Calculated properties

We ran r²SCAN on a (11-20) slab of InTi$_2$S [R3m] (5.0 Å thick film) and found that its density of states within about 0.2 eV of the Fermi level is 0.522 states/eV per atom.

When a (001) slab of SnCdGe$_2$O$_6$ [C2/c] (5.3 Å thick film) is calculated with SG4, the ionization potential is 6.07 eV.

We ran r²SCAN on a (11-20) slab of Cd$_2$MgSe$_2$Te [P3m1] (8.7 Å thick film) and found that its surface energy is 0.33 J/m².

When a (100) slab of Na$_2$RbSbO$_4$ [I-42m] (11.9 Å thick film) is calculated with HSE06, the ionization potential is 7.33 eV.

We ran r²SCAN on a (001) slab of AgCaF$_4$ [I4$_1$/a] (10.1 Å thick film) and found that its surface energy is 0.43 J/m².

We ran HSE06 on the (110) surface of TaNbMo2 [P4/mmm] (4.5 Å film) and found that its calculated band gap is 0.00 eV.

When YCa$_6$Se$_8$ [Fm-3m] is calculated with rev-vdW-DF2, the density of states within about 0.4 eV of the Fermi level is 0.384 states/eV per atom.

We ran PBEsol on Hf4TiC5 [I4/m] and found that its density of states within about 0.2 eV of the Fermi level is 0.140 states/eV per atom, its shear modulus (Hill average) is 188.5 GPa, its Young's modulus (Hill average) is 451.6 GPa, its elastic constant C11 is 522.4 GPa, its elastic constant C12 is 118.3 GPa and its elastic constant C13 is 106.8 GPa.